hybrid DFT (HSE06) gives a substitutional magnesium impurity at the zirconium site in ZrS (P4/nmm) (site fraction 1/16) (remark: doubtful) a substitutional energy of 0.72 eV.
PET-MAD-S 1.6 (machine-learned potential) gives a substitutional zirconium impurity at the hafnium site in Hf2TaNbGe2 (Immm) (site fraction 1/10) a substitutional energy of -0.25 eV.
hybrid DFT (HSE06) predicts that Au substituting for Ag in Ca2AgIn (Fm-3m) (1 in 8) has a substitutional energy of -0.73 eV.
DFT (r2SCAN) gives Cu substituting for V in Sr3V2O8 (R-3m) (1 in 4) (remark: doubtful: the cell's symmetry or starting geometry may have kept it from a lower structure) a substitutional energy of 11.52 eV.